First-principles data

When Ca2HfS4 [#55] is calculated with r2SCAN+rVV10, the magnetic moment is 0.00 μB/atom.
When HfZrN2Se [#164] (temperature: 300) is calculated with Boltzmann equation in r2SCAN, the mean lattice thermal conductivity at 300 K by the Boltzmann equation in r2SCAN is 12.78 W/(m K), the mean width of the phonons, as a share of their frequency, in r2SCAN at 300 K is 0.7 % and the share of the lattice thermal conductivity that is tunnelling between modes at 300 K by the Boltzmann equation in r2SCAN is 2 %.
We ran r2SCAN meta-GGA on SrSnGeSe3S [#40] and found that its formation energy is -0.98 eV/atom.
We ran DFT-LDA on ZrTi2Tc2 [#139] and found that its density is 8.15 g/cm³ and its states at Fermi level is 0.97 per eV per atom.
When ThNTe [#129] is calculated with DFT (PBEsol), the magnetic moment is 0.00 μB/atom.
When NaLiTe [#129] is calculated with r2SCAN+rVV10, the magnetic moment is 0.00 μB/atom.
When BiCl3 [Immm] is calculated with HSE06 hybrid DFT, the calculated least direct gap is 2.96 eV.
When Li3As [P63/mmc] is calculated with G0W0@r2SCAN (with r2SCAN's spin-orbit coupling added), the calculated least direct gap by G0W0 with spin-orbit coupling is 2.92 eV and the calculated excess of the least direct gap over the band gap by G0W0 with spin-orbit coupling is 1.24 eV.
When CuGeAs [#198] is calculated with DFT (PBE), the calculated band gap is 0.00 eV.
We ran r2SCAN meta-GGA on Li2CeMoN4 [#121] and found that its volume is 11.8 Å³/atom.
We ran DFT (PBEsol) on BaCaHf2O6 [#105] and found that its volume is 13.5 Å³/atom.
When CdBrF [#129] is calculated with r2SCAN+rVV10, the calculated band gap is 2.44 eV.
When CsTiCuAs2 [I-4m2] (no spin) is calculated with r2SCAN meta-GGA, the formation energy is -0.77 eV/atom.
When LiPbInSe3 [Cmcm] is calculated with HSE06 hybrid DFT, the calculated least direct gap is 2.01 eV.
When KH2Cl3 [#4] is calculated with r2SCAN+rVV10, the formation energy is -1.18 eV/atom.
When HfTa10O25 [#115] is calculated with r2SCAN meta-GGA, the density is 8.09 g/cm³, the energy above competing phases is 77 meV/atom, the cohesive energy is 7.37 eV/atom and the states at Fermi level is 0.33 per eV per atom.